With r2SCAN on r2SCAN+rVV10 geometries, we obtain for a surface W atom (bonded to H and 10 W, and to 2 C of the adsorbate; 0.1 Å above the adsorbate-free surface's top heavy atom) beside reacted EtI (split into C2H5 (on W) and I (on W)) on clean W(110) surface (coverage = 0.88/nm2) (remark: other products may be lower) a Bader charge on W in the ground state of 0.19 e and a final-state Bader charge of W, including the core-hole charge of -0.37 e.